DFT results

Q: What does r²SCAN on HSE06 geometries give for Cu_Hf in HZO (HfZrO₄) (Pc, monoclinic) (polar orthorhombic phase, Hf and Zr in alternate (001) planes, charge -2, spin 1/2, about C1 symmetry, nucleus: Zr with 7 O at 2.02 to 2.37 Å, 3.62 Å from the atom with the most spin) (remark: hardly checked against measurements for such a metal; the isotropic part lacks core polarization; in a test radical the isotropic part was over 25% off the all-electron value)?
A: The anisotropic component (A∥ − A_iso)/2 of the ⁹¹Zr hyperfine tensor is -0.39 MHz.

Q: What does r²SCAN on HSE06 geometries give for Cl_O in m-zirconium dioxide (charge 0, spin 1/2, on the O site with 3 Zr at a mean 2.09 Å, about C1 symmetry, nucleus: Zr with 7 O at 2.06 to 2.30 Å, 3.3 Å from the atom with the most spin) (remark: hardly checked against measurements for such a metal; the orbital term is left out, and may be large; the isotropic part lacks core polarization; in a test radical the isotropic part was over 25% off the all-electron value)?
A: The anisotropic component (A∥ − A_iso)/2 of the ⁹¹Zr hyperfine tensor is -0.72 MHz.